Simulation summary

zinc telluride (P63/mmc, hexagonal) by r2SCAN+SOC => density of states within about 0.4 eV of the Fermi energy 0.285 states/eV per atom
WTi5C3N3 (P4mm, tetragonal), in the HfTi5C3N3 lattice by r2SCAN+SOC => density of states within about 0.4 eV of the Fermi energy 0.331 states/eV per atom
intermetallic Ti2Co (I4/mcm, tetragonal) by HSEsol => density of states within about 0.4 eV of the Fermi energy 0.704 states/eV per atom
Cd2TaAlB8 (P6/mmm), on the lattice of Mg2TaAlB8 by AM05 => density of states within about 0.4 eV of the Fermi energy 0.163 states/eV per atom
zirconium hafnium niobium selenide Zr2HfNbSe8 (C2/m, monoclinic), +1% isotropic strain within the (100) plane by r²SCAN => density of states within about 0.4 eV of the Fermi energy 0.345 states/eV per atom
potassium gold chloride K2AuCl4 (P4/mmm, tetragonal) by PBEsol (remark: doubtful: a missing or small moment may come from starting with too little spin, or none) => density of states within about 0.4 eV of the Fermi energy 0.324 states/eV per atom
In2Al4N5P (P3m1, trigonal), in the Ga2Al4N5P lattice by revTPSS => density of states within about 0.4 eV of the Fermi energy 0.063 states/eV per atom
Sr2Mg2Au2Si3Ge (C2, monoclinic) by r²SCAN => density of states within about 0.4 eV of the Fermi energy 0.225 states/eV per atom, maximum zone-centre vibrational frequency of the computational cell 401.2 cm⁻¹, energy of mixing ΔE_mix (reference states: SrMgAuSi2 and SrMgAuGe2, both in space group I-4m2) -1.812 meV atom⁻¹
Pt3Au6ZnHg2 (Cmm2), +1% biaxial strain in the (100) plane by HSE06 => density of states within about 0.4 eV of the Fermi energy 0.255 states/eV per atom, energy difference ΔE with respect to the unstrained lattice 1.093 meV atom⁻¹, mean in-plane stress (negative in compression) 0.899 GPa
Au2Cu (C2/m) by HSE06 => density of states within about 0.4 eV of the Fermi energy 0.243 states/eV per atom
titanium zirconium bismuth antimonide Ti2Zr2BiSb (Cmcm, orthorhombic) by HSE06 => density of states within about 0.4 eV of the Fermi energy 0.656 states/eV per atom, maximum zone-centre vibrational frequency of the computational cell 271.2 cm⁻¹
tantalum niobium selenide Ta3NbSe8 (R3m, rhombohedral) by r2SCAN+D3(BJ) => density of states within about 0.4 eV of the Fermi energy 0.575 states/eV per atom, maximum zone-centre vibrational frequency of the computational cell 268.2 cm⁻¹